formula & symmetry & system & theory & result \\
\hline
PdCu2Al3 & P4/mmm & +0.8% biaxial strain in the (001) plane & r²SCAN-L & average DOS within approximately ±0.2 eV of the Fermi level 0.255 states/eV per atom; ΔE vs. the undeformed cell 0.551 meV atom⁻¹; average in-plane stress (tensile positive) 1.162 GPa \\
RbLiCoSe2 & I-4m2 & on the lattice of RbLiCdSe2 & GGA-PBEsol & mean nearest-neighbour (NN) spacing 2.756 angstrom; mean distance d_avg of the 4 nearest atoms from the Co site 2.497 angstrom \\